the reaction HCOOH* → HCO* + OH* on Ir(100) by rev-vdW-DF2 (remark: this method missed its lab check) -> activation energy (E_a) relative to the adsorbed reactant state 0.23 eV, energy of the activated complex relative to the reactant in the gas phase -0.62 eV
HCOOH(ads) → HCO(ads) + OH(ads) on I-covered Mo(110), initial I coverage 5.3 atoms nm⁻², A = 1.12 nm² by optB88-vdW//rev-vdW-DF2 (remark: the same calculation in rev-vdW-DF2 missed its lab check on clean surfaces' barriers; the layer rearranges into a higher form than its reference, and a lower one may exist) -> activation energy (E_a) relative to the adsorbed reactant state 0.25 eV, E_a of the reverse step, with the products adsorbed apart as the reference 1.48 eV, E_TS(covered) − E_TS(clean), both relative to the gas phase 0.94 eV
the reaction Ru(C2H5)Cp(CO)2* → Ru(C2H5)(CO)2* + (Cp)* on Ru(10-15) precovered with 8.9 O per nm², 1.69 nm² cell by RPBE//rev-vdW-DF2 (remark: the layer rearranges into a higher form than its reference, and a lower one may exist; the layer has a lower arrangement that the search missed; the search may have missed a lower arrangement of the layer; DFT didn't follow the whole path) -> activation energy (E_a) relative to the adsorbed reactant state 2.65 eV
reaction Cu(hfac)(cod)* → Cu(CF3C(O)CC(CF3)O)(cod)* + H* on Al-terminated θ-CuAl2(001) precovered with 1.6 hfac per nm², 1.83 nm² cell, cod: 1,5-cyclooctadiene, hfac: hexafluoroacetylacetonate by optB88-vdW//rev-vdW-DF2 (remark: the same calculation in rev-vdW-DF2 missed its lab check on clean surfaces' barriers; the surface itself rearranges; the layer rearranges into a higher form than its reference, and a lower one may exist; an adsorbed state may be short-lived; it may split as it lands) -> activation energy (E_a) relative to the adsorbed reactant state 2.25 eV
N2H4* → 2 NH2* on CO-precovered Rh(111) (9.9 CO/nm²), A = 1.01 nm² by RPBE//rev-vdW-DF2 -> activation energy (E_a) relative to the adsorbed reactant state 1.20 eV, E_a of the reverse step, with the products adsorbed apart as the reference 1.40 eV, E_TS(covered) − E_TS(clean), both relative to the gas phase 1.03 eV
the reaction Al(CH3CH(CH2)CH3)F2* → AlF2* + CH3CH(CH2)CH3* on Al/Ru-terminated RuAl(110) by RPBE//rev-vdW-DF2 -> activation energy (E_a) relative to the adsorbed reactant state 0.27 eV, energy of the activated complex relative to the reactant in the gas phase -0.36 eV
the reaction Co(tmeda)Cl2* → Co(CH3N(CH2)CH2CH2N(CH3)CH3)Cl2* + H* on Si-terminated CoSi2(111) precovered with 6.1 I per nm², 1.49 nm² cell, tmeda: tetramethylethylenediamine by RPBE//rev-vdW-DF2 (remark: an adsorbed state may be short-lived; the layer rearranges into a higher form than its reference, and a lower one may exist; the search may have missed a lower arrangement of the layer; the barrier may be too low, as DFT didn't follow the whole path; the reactant is unbound in this method, so this means little) -> activation energy (E_a) relative to the adsorbed reactant state 2.55 eV
decomposition of adsorbed MoI4 to adsorbed MoI3 and adsorbed I on silicon-terminated tetragonal MoSi2(112) with 16.9 extra silicon atoms preadsorbed per square nanometer, A = 1.24 nm² by optB88-vdW//rev-vdW-DF2 (remark: the same calculation in rev-vdW-DF2 missed its lab check on clean surfaces' barriers; the surface itself rearranges; the layer rearranges into a lower form than its reference; the layer has a lower arrangement that the search missed; counts from the reactant's rearranged layer) -> activation energy (E_a) relative to the adsorbed reactant state 0.22 eV
the reaction C2H5* → C2H4* + H* on Al-terminated NiAl(100) by RPBE//rev-vdW-DF2 -> activation energy (E_a) relative to the adsorbed reactant state 1.19 eV
elementary step *CH3N(CH2)CHC(CH2)O → *CH3N(CH)CHC(CH2)O + *H on the Ni/Si-terminated (010) facet of NiSi in the cell setting with b < a < c by RPBE//rev-vdW-DF2 -> activation energy (E_a) relative to the adsorbed reactant state 1.32 eV
reaction Hf(CpH)* → Hf* + CpH* on Hf/N-terminated HfN(100) by rev-vdW-DF2 (remark: this method missed its lab check; DFT didn't follow the whole path) -> activation energy (E_a) relative to the adsorbed reactant state 2.28 eV